Simulation summary

The band of the N-C stretch of CH2 bonded to C and N (mixed with the N-C stretch of CH3 bonded to N; the higher in wavenumber of 2 such; 3 modes per cell) at the reacting site after the step N-H* + Hf(NEtMe)4 → N-Hf(NEtMe)3* + HNEtMe on β-Si3N4(0001) with 6.0 NH2 and 6.0 NH per nm² (1.5 nm² cell) was studied in DFT (PBEsol) (remark: not checked against measurements; the product may have lower forms), where its infrared intensity I$_{⊥}$ (per cell, field perpendicular to the surface plane) equals 11 km/mol.